Computed values

Calculations on MgZnO2 (Pmc21) with Ta on 6.25% of the Mg sites (1.3×10²¹ cm⁻³) (ordered alloy, periodic array of neutral dopants, at the undoped r2SCAN lattice, site symmetry 1, no spin-orbit coupling) with r2SCAN (remark: not checked against measurements; another form is close in energy, and other methods may prefer it) yield a calculated mean energy of the in-gap impurity band above the valence band maximum of 2.17 eV, a calculated E_bottom(in-gap impurity band) − EV of 1.87 eV, a calculated upper edge of the in-gap impurity band relative to the VBM of 2.23 eV, an occupied fraction of the impurity-derived gap states of 100 %, an in-gap IB weight on Ta of 29 % and a contribution from the neighbours of Ta to the impurity band in the band gap of 16 %.

Calculations on AlP (space group F-43m) doped with 3.8×10²⁰ cm⁻³ Cd occupying 1.56% of the Al sublattice (periodically doped with neutral impurities, r2SCAN cell parameters from before doping, excluding SOC) with r2SCAN (remark: not checked against measurements; its carriers are neither clearly free nor bound; the valence band edge is ill-defined) yield a calculated mean energy of the in-gap impurity band above the valence band maximum of 0.07 eV, a calculated E_bottom(in-gap impurity band) − EV of 0.04 eV, a calculated upper edge of the in-gap impurity band relative to the VBM of 0.14 eV, an occupied fraction of the impurity-derived gap states of 67 %, an in-gap IB weight on Cd of 8 % and a contribution from the neighbours of Cd to the impurity band in the band gap of 31 %.

With HSE06 on r²SCAN geometries, we obtain for Ia-3 In₂O₃ with 9.5×10²⁰ P atoms/cm³ occupying 3.12% of the In positions (dopants: neutral and periodic, site neighbors: 6 O, lattice: undoped r2SCAN, site symmetry: 2, SOC: off) (remark: not checked against measurements) a calculated mean energy of the in-gap impurity band above the valence band maximum of 0.14 eV, a calculated E_bottom(in-gap impurity band) − EV of 0.07 eV, a calculated upper edge of the in-gap impurity band relative to the VBM of 0.24 eV, an occupied fraction of the impurity-derived gap states of 100 %, an in-gap IB weight on P of 0.0 % and a contribution from the neighbours of P to the impurity band in the band gap of 36 %.

With r2SCAN, we obtain for germanium-doped R3m InGaZnO₄ with a dopant concentration of 3.1×10²¹ cm⁻³ (25% of the zinc sites) (crystal with separate Ga and Zn layers, neutral dopants in a periodic supercell, undoped r2SCAN lattice parameters, Cs site symmetry, without SOC) (remark: not checked against measurements; the host is distorted throughout the cell; the valence band edge is ill-defined) a calculated mean energy of the in-gap impurity band above the valence band maximum of 1.50 eV, a calculated E_bottom(in-gap impurity band) − EV of 0.76 eV, a calculated upper edge of the in-gap impurity band relative to the VBM of 1.70 eV, an occupied fraction of the impurity-derived gap states of 100 %, an in-gap IB weight on Ge of 31 % and a contribution from the neighbours of Ge to the impurity band in the band gap of 50 %.

With HSE06 on r²SCAN geometries, we obtain for hexagonal ZnO (P63mc) with Pb substituting for 2.78% of the Zn atoms (1.2×10²¹ cm⁻³) (periodically doped with neutral impurities, r2SCAN cell parameters from before doping, excluding SOC) (remark: not checked against measurements) a calculated mean energy of the in-gap impurity band above the valence band maximum of 1.00 eV, a calculated E_bottom(in-gap impurity band) − EV of 0.76 eV, a calculated upper edge of the in-gap impurity band relative to the VBM of 1.05 eV, an occupied fraction of the impurity-derived gap states of 100 %, an in-gap IB weight on Pb of 27 % and a contribution from the neighbours of Pb to the impurity band in the band gap of 56 %.

Calculations on SiGe (F-43m) with Se on 1.56% of the Ge sites (3.7×10²⁰ cm⁻³) (ordered alloy, periodic array of neutral dopants, at the undoped r2SCAN lattice, no spin-orbit coupling) with r2SCAN (remark: not checked against measurements; its carriers are neither clearly free nor bound) yield a calculated mean energy of the in-gap impurity band above the valence band maximum of 0.67 eV, a calculated E_bottom(in-gap impurity band) − EV of 0.32 eV, a calculated upper edge of the in-gap impurity band relative to the VBM of 0.79 eV, an occupied fraction of the impurity-derived gap states of 95 %, an in-gap IB weight on Se of 13 % and a contribution from the neighbours of Se to the impurity band in the band gap of 34 %.

With HSE06 on r²SCAN geometries, we obtain for Ge-substituted AlP (F-43m, P-site dopant fraction 6.25%, dopant concentration 1.5×10²¹ cm⁻³) (periodically doped with neutral impurities, r2SCAN cell parameters from before doping, excluding SOC) (remark: not checked against measurements; its carriers are neither clearly free nor bound; the valence band edge is ill-defined) a calculated mean energy of the in-gap impurity band above the valence band maximum of 0.15 eV, a calculated E_bottom(in-gap impurity band) − EV of -0.13 eV, a calculated upper edge of the in-gap impurity band relative to the VBM of 0.48 eV, an occupied fraction of the impurity-derived gap states of 83 %, an in-gap IB weight on Ge of 31 % and a contribution from the neighbours of Ge to the impurity band in the band gap of 16 %.

Calculations on lead-doped R3m InGaZnO₄ with a dopant concentration of 3.1×10²¹ cm⁻³ (25% of the zinc sites) (crystal with separate Ga and Zn layers, neutral dopants in a periodic supercell, undoped r2SCAN lattice parameters, Cs site symmetry, without SOC) with TASK on r²SCAN geometries (remark: not checked against measurements; the host is distorted throughout the cell) yield a calculated mean energy of the in-gap impurity band above the valence band maximum of 1.63 eV, a calculated E_bottom(in-gap impurity band) − EV of 0.98 eV, a calculated upper edge of the in-gap impurity band relative to the VBM of 1.82 eV, an occupied fraction of the impurity-derived gap states of 100 %, an in-gap IB weight on Pb of 30 % and a contribution from the neighbours of Pb to the impurity band in the band gap of 56 %.